{"compound": "(100) MgCuP surface", "space_group": "Pnma", "system": "12.9 Å thick", "method": "GGA-PBEsol", "work function [eV]": 2.54}
{"compound": "(111) Pd3Li surface", "space_group": "Pm-3m", "system": "4.5 Å thick", "method": "r²SCAN", "work function [eV]": 4.75}
{"compound": "(100) RuNiAl3 surface", "space_group": "I4mm", "system": "6.1 Å thick", "method": "GGA-PBEsol", "work function [eV]": 4.05}
{"compound": "Tc (technetium)", "system": "(0001) surface slab, thickness ~9 Å, Fe replacing the outermost Tc atoms", "method": "GGA-PBE", "work function [eV]": 4.48}